Simulation summary

1. ZnTlAlSiAs4 (I-4): hybrid DFT (HSE06) calculated least direct gap 1.43 eV
2. Na2MgGeTe4 (I-4): hybrid DFT (HSE06) calculated least direct gap 2.17 eV
3. Cu2BiBS4 (P3121): hybrid DFT (HSE06) calculated least direct gap 1.62 eV
4. BaGeAs8O12F6 (P2/m): hybrid DFT (HSE06) calculated least direct gap 4.89 eV, calculated band gap with spin-orbit coupling 4.87 eV, density 3.69 g/cm³, energy above competing phases 89 meV/atom
5. Mo3Ta2Lu2Ca3O20 (C2/c): hybrid DFT (HSE06) calculated least direct gap 4.80 eV, density 6.26 g/cm³, energy above competing phases 13 meV/atom
6. Zn3(PO4)2 (P21/c): DFT (r2SCAN) calculated least direct gap 4.15 eV
7. In5Ni3Zn2Li5O15 (C2): hybrid DFT (HSE06) calculated least direct gap 3.35 eV
8. TaHfYO6 (P312): r²SCANh calculated least direct gap 5.62 eV, calculated band gap with spin-orbit coupling 5.58 eV, density 7.67 g/cm³, energy above competing phases 84 meV/atom
9. ordered Sn0.5Ge0.5Te (Pmc21): hybrid DFT (HSE06) calculated least direct gap 0.97 eV
10. Cs2CuVTe3S (P-1): hybrid DFT (HSE06) calculated least direct gap 1.74 eV, calculated band gap with spin-orbit coupling 1.50 eV
11. TiN2O2F6 (P-3m1): hybrid DFT (HSE06) calculated least direct gap 4.69 eV
12. InSbSeS2 (R-3m): hybrid DFT (HSE06) calculated least direct gap 1.21 eV
13. AlNaTe3 (Pnma): hybrid DFT (HSE06) calculated least direct gap 1.77 eV
14. SnCaS3 (Pnma): HSE06+D3 calculated least direct gap 1.90 eV, calculated band gap with spin-orbit coupling 1.51 eV, density 4.16 g/cm³, energy above competing phases 31 meV/atom; vs observed: SnCaS3 (orthorhombic, Pnma): band gap 1.72 eV (film)
15. InCu2SbS4 (Cm): hybrid DFT (HSE06) calculated least direct gap 1.49 eV
16. Cs3NaMgSe2I2 (I-4m2): hybrid DFT (HSE06) calculated least direct gap 3.72 eV, calculated band gap with spin-orbit coupling 3.57 eV
17. Zn(C2H3O2)2·2H2O (C2/c): hybrid DFT (HSE06) calculated least direct gap 7.00 eV
18. GaBeBO4 (I-4): hybrid DFT (HSE06) calculated least direct gap 6.22 eV
19. WO3 (P6cc): hybrid DFT (HSE06) calculated least direct gap 3.14 eV, density 6.76 g/cm³, energy above competing phases 9 meV/atom; vs observed: WO3 (P21/c): smallest direct gap 3.5 eV (direct optical gap, photoelectrochemical); WO3 (monoclinic, P21/c): density 7.2 g/cm³
20. Y2SeS2 (P-3m1): hybrid DFT (HSE06) calculated least direct gap 2.96 eV, calculated band gap with spin-orbit coupling 2.64 eV
21. Mn2NiCdO6 (R3): r²SCANh calculated least direct gap 3.18 eV, density 6.15 g/cm³, energy above competing phases 38 meV/atom
22. Ga3AsP3H3 (Cmc21), spin polarization neglected: HSEsol calculated least direct gap 1.65 eV, density 3.67 g/cm³
23. Ge2ON2 (Amm2): hybrid DFT (HSE06) calculated least direct gap 4.57 eV
24. W4Sc3CoY4O24 (P1): hybrid DFT (HSE06) calculated least direct gap 3.51 eV, calculated band gap with spin-orbit coupling 3.50 eV
25. InCdHgAgS4 (I-4): hybrid DFT (HSE06) calculated least direct gap 1.30 eV
26. Cs2CdSnSe4 (C2/c): hybrid DFT (HSE06) calculated least direct gap 1.88 eV
27. VSiO3 (R-3): r²SCAN+U calculated least direct gap 3.62 eV
28. W2Si3As3S4 (P312): hybrid DFT (HSE06) calculated least direct gap 2.31 eV
29. ErTlSe2 (R-3m): hybrid DFT (HSE06) (remark: 4f levels left out) calculated least direct gap 2.54 eV, calculated band gap with spin-orbit coupling 1.49 eV
30. MgAg2GeSe4 (I-42m): hybrid DFT (HSE06) calculated least direct gap 1.19 eV, density 5.00 g/cm³, energy above competing phases 14 meV/atom
31. InSiSe (R-3m): DFT (r2SCAN) calculated least direct gap 1.28 eV
32. Sn2PdTl2Cs2Te9 (Fmmm): hybrid DFT (HSE06) calculated least direct gap 0.89 eV, calculated band gap with spin-orbit coupling 0.52 eV